Within r2SCAN, an O atom (bonded to 2 In and 1 Ga; 3.49 Å from the defect) at an O vacancy holding one H (charge -1; as H on metal; the missing O was bonded to 3 In and 1 Ga; nearest metals In at 1.6 Å, In at 1.8 Å, In at 2.2 Å, Zn at 3.5 Å and Ga at 3.6 Å) in InGaZnO4 in the amorphous phase (remark: such values missed their lab check; a learned potential made the glass; metals trap two of the electrons, and in HSE06 such forms are almost never as stable as charge +1) is found to have a NQCC C_Q for ¹⁷O of 5.13 MHz and an EFG tensor asymmetry of 0.45.